Computed values

We ran anisotropic Eliashberg theory in r²SCAN on TiNb2C3 in Immm and found that its superconducting transition temperature from anisotropic Eliashberg theory in r2SCAN, including any correction for spin-orbit coupling is 7.6 K.

We ran anisotropic Eliashberg theory in r²SCAN on Ti2InN in P63/mmc (spin-orbit: if heavy) and found that its superconducting transition temperature from anisotropic Eliashberg theory in r2SCAN, including any correction for spin-orbit coupling is 1.9 K.